Calculated properties

When an O atom (bonded to 3 Ga; 2.90 Å from the defect) at an O vacancy (charge +2; the missing O was bonded to 3 Ga; nearest metals Ga at 2.5 Å, Ga at 2.6 Å, Ga at 2.8 Å, Zn at 3.5 Å and Ga at 3.6 Å) in amorphous indium gallium zinc oxide with an atomic ratio of In:Ga:Zn = 1:2:1 is calculated with DFT-r2SCAN (remark: not checked against measurements; a learned potential made the glass; includes a lasting rearrangement of the glass; without the cell's charged background, about 0.2 eV higher per unit of positive charge; with the core hole its sign may differ), the initial-state ΔBE(O 1s) vs. the O mean in the defect-free film is 0.40 eV and the O 1s binding energy shift without final-state effects, relative to the same atom in the absence of the defect is -0.23 eV. We ran DFT-r2SCAN on an O atom (bonded to 2 In and 1 Zn; 1.75 Å from the defect) at interstitial H (charge +1; as a hydroxyl; nearest metals Zn at 2.2 Å, In at 2.5 Å, In at 2.6 Å, In at 2.7 Å and In at 2.9 Å) in amorphous indium gallium zinc oxide with an atomic ratio of In:Ga:Zn = 10:1:1 (remark: not checked against measurements; a learned potential made the glass; without the cell's charged background, about 0.2 eV higher per unit of positive charge; with the core hole its sign may differ) and found that its initial-state ΔBE(O 1s) vs. the O mean in the defect-free film is -0.20 eV and its O 1s binding energy shift without final-state effects, relative to the same atom in the absence of the defect is 0.40 eV. When an O atom (bonded to 1 In and 2 Ga; to 1 In, 2 Ga and 1 Zn without the defect; 2.75 Å from the defect) at interstitial H (charge +1; as a hydroxyl; nearest metals Ga at 2.3 Å, Ga at 2.7 Å, In at 2.8 Å, Zn at 2.9 Å and In at 3.0 Å) in amorphous InGaZnO4 (cooled at 3 K/ps) is calculated with DFT-r2SCAN (remark: not checked against measurements; a learned potential made the glass; includes a lasting rearrangement of the glass; without the cell's charged background, about 0.2 eV higher per unit of positive charge; with the core hole its sign may differ), the initial-state ΔBE(O 1s) vs. the O mean in the defect-free film is 0.12 eV and the O 1s binding energy shift without final-state effects, relative to the same atom in the absence of the defect is 0.15 eV. We ran DFT-r2SCAN on an O atom (bonded to 3 In and 1 Ga; 3.72 Å from the defect) at interstitial H (charge +1; as a hydroxyl; nearest metals Zn at 2.4 Å, In at 2.5 Å, In at 2.8 Å, In at 3.0 Å and In at 3.1 Å) in amorphous In-Ga-Zn oxide (In:Ga:Zn = 5:1:3) (remark: not checked against measurements; a learned potential made the glass; without the cell's charged background, about 0.2 eV higher per unit of positive charge; with the core hole its sign may differ) and found that its initial-state ΔBE(O 1s) vs. the O mean in the defect-free film is 0.10 eV and its O 1s binding energy shift without final-state effects, relative to the same atom in the absence of the defect is 0.07 eV. When interstitial H (charge -1) in non-crystalline In$_{2}$O$_{3}$ is calculated with DFT-r2SCAN (remark: not checked against measurements; a learned potential made the glass; without the cell's charged background, about 0.2 eV higher per unit of positive charge; with the core hole its sign may differ; some sites include a lasting rearrangement of the glass; most sites probably have a lower form), the defect-induced change in the average initial-state 1s binding energy of the same oxygen atoms within 4 Å of the defect (mean across 16 sites) is -0.08 eV, the initial-state O 1s binding energy shift (averaged over O atoms within 4 Å of the defect, relative to the same atoms in the defect-free structure, minimum of 16 sites) is -0.20 eV and the initial-state chemical shift of the O 1s binding energy (average for neighbouring O atoms up to 4 Å from the defect, relative to their own defect-free values, upper end of the range over 16 sites) is 0.02 eV. We ran DFT-r2SCAN on an O atom (bonded to 3 Ga; 3.80 Å from the defect) at an O vacancy holding one H (charge +1; as H on metal; the missing O was bonded to 3 Ga; nearest metals Ga at 1.7 Å, Ga at 2.5 Å, Ga at 2.6 Å, Ga at 3.6 Å and Ga at 3.6 Å) in amorphous Ga2O3 (remark: not checked against measurements; a learned potential made the glass; includes a lasting rearrangement of the glass; without the cell's charged background, about 0.2 eV higher per unit of positive charge; with the core hole its sign may differ) and found that its initial-state ΔBE(O 1s) vs. the O mean in the defect-free film is 0.11 eV and its O 1s binding energy shift without final-state effects, relative to the same atom in the absence of the defect is -0.07 eV. We ran DFT-r2SCAN on an O atom (bonded to 3 In and 1 Zn; 2.74 Å from the defect) at interstitial H (charge -1; as a hydroxyl; nearest metals Ga at 2.4 Å, Zn at 2.6 Å, In at 2.7 Å, Ga at 2.8 Å and In at 2.9 Å) in amorphous indium gallium zinc oxide with an atomic ratio of In:Ga:Zn = 3:2:1 (remark: not checked against measurements; a learned potential made the glass; it may ionize in a larger cell; metals trap two of the electrons, and in HSE06 such forms are almost never as stable as charge +1; without the cell's charged background, about 0.2 eV higher per unit of positive charge; with the core hole its sign may differ) and found that its initial-state ΔBE(O 1s) vs. the O mean in the defect-free film is 0.36 eV and its O 1s binding energy shift without final-state effects, relative to the same atom in the absence of the defect is 0.17 eV. When an O atom (bonded to 1 In and 2 Ga; 3.22 Å from the defect) at interstitial H (charge -1; as a hydroxyl; nearest metals Zn at 2.4 Å, Zn at 2.5 Å, Zn at 2.8 Å, In at 2.9 Å and Ga at 2.9 Å) in amorphous indium gallium zinc oxide with an atomic ratio of In:Ga:Zn = 1:3:2 is calculated with DFT-r2SCAN (remark: not checked against measurements; a learned potential made the glass; metals trap two of the electrons, and in HSE06 such forms are almost never as stable as charge +1; without the cell's charged background, about 0.2 eV higher per unit of positive charge; with the core hole its sign may differ), the initial-state ΔBE(O 1s) vs. the O mean in the defect-free film is -0.19 eV and the O 1s binding energy shift without final-state effects, relative to the same atom in the absence of the defect is -0.40 eV.